amorphous Ta2O5 with 4.7 OH/nm², reaction Ru(tmm)(CO)3 → Ru(tmm)(CO)2* + CO (Ru(tmm)(CO)3 = tricarbonyl(trimethylenemethane)ruthenium) at a full inhibitor layer of trimethoxy(propyl)silane (bound by Si(nPr)(OMe)3 + H* → SiC5H13O2* + CH4O; 1.6 per nm²), 1.27 nm² supercell by r2SCAN+rVV10 (remark: an unconfirmed saddle; one patch of a glass that a learned potential made; the slab has a lower form) => reacting Ru-O distance at the transition state 2.71 Å, reacting Ru-C distance at the transition state 2.65 Å
bare TiN(100), reaction RuO4 → RuO3* + O* at a full inhibitor layer of ethanethiol (bound by EtSH → C2H5S* + ½ H2; 5.0 per nm²), less one molecule per cell,, 1.78 nm² cell by r2SCAN+rVV10 (remark: its electronic state is in doubt; other bonds change too; the inhibitors move aside, over an unknown barrier) => reacting Ru-O distance at the transition state 2.40 Å, reacting Ru-Ti distance at the transition state 3.11 Å, reacting O-Ti distance at the transition state 2.04 Å
methylated a-SiO2 (SiOCH model) with 2.8 Si-CH3 and 1.4 OH per nm², reaction [C2H3O2]* + Ru(chd)(CO)3 → [C2H3O2]Ru(chd)(CO)2* + CO (Ru(chd)(CO)3 = tricarbonyl(1,3-cyclohexadiene)ruthenium) at a full inhibitor layer of acetic acid (bound by AcOH + OH* → C2H3O2* + H2O; 0.7 per nm²), 1.45 nm² supercell by r2SCAN+rVV10 (remark: an unconfirmed saddle; one patch of a glass that a learned potential made; the slab may have a lower form) => reacting Ru-O distance at the transition state 2.91 Å, reacting Ru-C distance at the transition state 2.99 Å
amorphous TiO2 with 4.1 OH/nm², reaction Ru(tmm)(CO)3 → Ru(tmm)(CO)2* + CO (Ru(tmm)(CO)3 = tricarbonyl(trimethylenemethane)ruthenium) at a full inhibitor layer of acetic acid (bound by AcOH + OH* → C2H3O2* + H2O; 4.1 per nm²), 1.46 nm² supercell by r2SCAN+rVV10 (remark: an unconfirmed saddle; one patch of a glass that a learned potential made) => reacting Ru-O distance at the transition state 2.74 Å, reacting Ru-C distance at the transition state 2.84 Å
bare Ru(0001), reaction [C2H3O2]* + Ru(dmbd)(CO)3 → [C2H3O2]Ru(dmbd)(CO)2* + CO (Ru(dmbd)(CO)3 = tricarbonyl(2,3-dimethylbutadiene)ruthenium) at a full inhibitor layer of acetic acid (bound by AcOH → C2H3O2* + ½ H2; 7.6 per nm²), 1.57 nm² cell by r2SCAN+rVV10 (remark: an unconfirmed saddle) => reacting Ru-O distance at the transition state 2.59 Å, reacting Ru-C distance at the transition state 2.68 Å